amorphous Al2O3 with 7.2 OH per 100 Å² of surface, reaction OctPO3H2 → C8H18O3P* + H* (by O-H scission; OctPO3H2 = octylphosphonic acid), supercell area 2.22 nm², p_gas = 10 Pa; transition-state theory on ωB97M-V//r²SCAN+rVV10 (remark: r2SCAN+rVV10 missed its lab check on sticking probabilities; one patch of a glass that a learned potential made; other bonds change too; the slab has a lower form); log10 of the back-reaction rate constant in s⁻¹ at 250 °C 7.1
hydroxylated monoclinic ZrO2(-111), with 4.5 bridging OH per nm², reaction O-H* + HfCp(OMe)3 → O-Hf(OMe)3* + CpH (HfCp(OMe)3 = (cyclopentadienyl)trimethoxohafnium), 1.33 nm² cell, gas at 10 Pa; transition-state theory on r²SCAN+rVV10 (remark: this method missed its lab check on sticking probabilities); log10 of the back-reaction rate constant in s⁻¹ at 250 °C 6.4; decadic logarithm of the reaction probability per incident molecule at 250 °C 0.0